Calculated properties

At the HSE06 on r2SCAN geometries level, an In atom (bonded to 5 O and 1 H; to 6 O without the defect; 2.21 Å from the defect) at an O vacancy holding one H (charge +1; as H on metal; the missing O was bonded to 3 In and 1 Zn; nearest metals In at 2.1 Å, In at 2.3 Å, In at 2.4 Å, Zn at 2.4 Å and Zn at 3.0 Å) in amorphous InGaZnO4 (remark: such values missed their lab check, which had only other elements; a learned potential made the glass) shows a quadrupole coupling C_Q of ¹¹⁵In of 223 MHz.